When the recoil ejection of Cl from the surface of (2×1)-reconstructed silicon (100) surface with one chlorine atom bonded to each dimer atom (topmost Cl, bonded to 1 surface Si atom, initial velocity along the outward normal, 1.18 nm² supercell, T = 0 K) is calculated with r2SCAN (remark: Bader's method divides the host's own bonds unreliably), the mean Bader charge on the bonded Si neighbors before the kick is 0.67 e.